triclinic Lu$_4$Hf$_3$O$_{12}$ (No. 2)
functional: DD-r²SCANH with spin-orbit coupling
smallest vertical gap relative to the band gap E$_g$, both from DD-r2SCANH: 0.00 eV

orthorhombic Sc$_3$InO$_6$ (No. 36)
functional: DD-r²SCANH with spin-orbit coupling
smallest vertical gap relative to the band gap E$_g$, both from DD-r2SCANH: 0.16 eV

orthorhombic Ag$_2$ZnBr$_2$Cl$_2$ (No. 31)
functional: DD-r²SCANH with spin-orbit coupling
smallest vertical gap relative to the band gap E$_g$, both from DD-r2SCANH: 0.00 eV

Sm3AuO6 (P-1)
functional: DD-r²SCANH
remark: 4f levels left out
smallest vertical gap relative to the band gap E$_g$, both from DD-r2SCANH: 0.00 eV

orthorhombic KGe$_2$N$_3$ (No. 36)
functional: DD-r²SCANH with spin-orbit coupling
smallest vertical gap relative to the band gap E$_g$, both from DD-r2SCANH: 0.00 eV

orthorhombic Sb$_3$AsS$_6$ (No. 26)
functional: DD-r²SCANH with spin-orbit coupling
smallest vertical gap relative to the band gap E$_g$, both from DD-r2SCANH: 0.00 eV

stannite CuZn2InS4 (I-42m)
functional: DD-r²SCANH with spin-orbit coupling
smallest vertical gap relative to the band gap E$_g$, both from DD-r2SCANH: 0.00 eV

tetragonal ZnBeO$_2$ (No. 122)
functional: DD-r²SCANH with spin-orbit coupling
smallest vertical gap relative to the band gap E$_g$, both from DD-r2SCANH: 0.00 eV

rhombohedral Al$_2$CO (aluminum monoxycarbide) (No. 166)
functional: DD-r²SCANH
smallest vertical gap relative to the band gap E$_g$, both from DD-r2SCANH: 0.00 eV

orthorhombic BaNb$_2$O$_6$ (barium metaniobate) (No. 55)
functional: DD-r²SCANH with spin-orbit coupling
smallest vertical gap relative to the band gap E$_g$, both from DD-r2SCANH: 0.54 eV

monoclinic SrTa$_2$O$_6$ (strontium metatantalate) (No. 15)
functional: DD-r²SCANH with spin-orbit coupling
smallest vertical gap relative to the band gap E$_g$, both from DD-r2SCANH: 0.04 eV

tetragonal ordered Mg$_{0.2}$Zn$_{0.8}$Se (No. 82)
functional: DD-r²SCANH with spin-orbit coupling
smallest vertical gap relative to the band gap E$_g$, both from DD-r2SCANH: 0.00 eV

hexagonal CaCd$_4$O$_5$ (No. 187)
functional: DD-r²SCANH with spin-orbit coupling
smallest vertical gap relative to the band gap E$_g$, both from DD-r2SCANH: 0.39 eV

tetragonal CuIn$_2$PS$_2$ (No. 119)
functional: DD-r²SCANH with spin-orbit coupling
smallest vertical gap relative to the band gap E$_g$, both from DD-r2SCANH: 0.00 eV

monoclinic Zn$_4$O(AsO$_4$)$_2$ (No. 14)
functional: DD-r²SCANH with spin-orbit coupling
smallest vertical gap relative to the band gap E$_g$, both from DD-r2SCANH: 0.00 eV

triclinic Y$_4$Zr$_3$O$_{12}$ (No. 2)
functional: DD-r²SCANH with spin-orbit coupling
smallest vertical gap relative to the band gap E$_g$, both from DD-r2SCANH: 0.14 eV